Calculated properties

With rev-vdW-DF2, we obtain for the band of the C-O stretch of O bonded to C and Hf (mixed with the rock of CH3 bonded to C; the higher in wavenumber of 2 such; one mode per cell) at the reacting site after the step O-H* + Hf(OiPr)4 → O-Hf(OiPr)3* + iPrOH on α-cristobalite SiO2(101) with 4.9 single silanols per nm² (1.6 nm² cell) (remark: such values missed their lab check in r2SCAN+rVV10; the product may have lower forms) a band position (harmonic approximation) of 1135 cm-1.